Formula, Symmetry, Case, Functional, Remark, Transverse speed of sound in a polycrystal [km/s], Elastic Debye temperature [K], experiment
Ti₃Al, "Pmmn, No. 59", -, r²SCAN, -, 4.125, 534.3, "Ti0.75Al0.25 (alloy, α2): Debye temperature = 495 K (calorimetric, low-temperature calorimetry)"
PbMgZn₂Se₂Te₂, "Cm, No. 8", -, r²SCAN, -, 1.560, 171.8, -
GaPO₂Se₂, "P1, No. 1", -, GGA-PBEsol, -, 2.070, 247.7, -
InGaSc4N6, Cm, -, GGA-PBEsol, -, 3.486, 495.1, -
Ca₆SeS₅, "C2/m, No. 12", -, GGA-PBEsol, -, 3.737, 434.0, -
Hf₃Zr₃As₃P₂N, "Cm, No. 8", -, PET-OMAD-S (machine-learned potential), -, 3.108, 395.2, -
Gd₄O₄SeS, "C2/m, No. 12", -, MACE-MPA-0 (machine-learned potential), -, 2.797, 355.2, -
InAl₂P₂N, "I4̄m2, No. 119", -, GGA-PBEsol, -, 3.385, 432.7, -
Sn4PbGeS2Te4, Cm, -, GGA-PBEsol, -, 1.762, 191.8, -
InGa₂Sb₃, "Cmc2₁, No. 36", -, PET-OMAD-S (machine-learned potential), -, 2.005, 213.2, -
Na₂YBiO₄, "P2/m, No. 10", -, HSE12, -, 2.860, 389.6, -
Eu₂NiPdZn₂Al₄, "Amm2, No. 38", -, SevenNet-l3i5 (machine-learned potential), -, 2.040, 253.5, -
Ag4SiGeS6, Cm, -, PET-MAD-S 1.6 (machine-learned potential), -, 1.474, 178.3, -
MnFe₂Hf₃Sb₆, "P3̄1m, No. 162", -, SevenNet-0 (machine-learned potential), doubtful: it relaxed to a cell whose proportions differ from the given one's by over 8%, 1.622, 193.2, -
CsBr, "P6₃/mmc, No. 194", P63/mmc starting geometry, r²SCAN, -, 1.177, 107.5, "CsBr (CsCl structure, Pm-3m): transverse speed of sound = 1.393 km/s (polycrystal, derived from elastic constants and density, VRH average); CsBr (Pm-3m): Debye temperature = 125 K"
In4BiSb3, P-43m, -, PET-OMAD-S (machine-learned potential), -, 1.812, 183.3, -